{"formula": "(001)-oriented SrRuO3/P4mm-PbTiO3/SrRuO3 heterostructure with SrO-terminated electrodes under short-circuit boundary conditions", "case": "17 cation planes thick, ending in TiO2, cubic perovskite SrRuO3 strained to fit the film, abrupt single-domain model, with Zr in place of all the outermost cations at its top interface, polarized toward the top interface", "xc": "r2SCAN+rVV10", "remark": "not checked against measurements", "out-of-plane strain in the film's middle (relative to the bulk at the same in-plane lattice) [%]": -2.8, "mean out-of-plane polar cation-anion offset in the bulk [Å]": 0.41}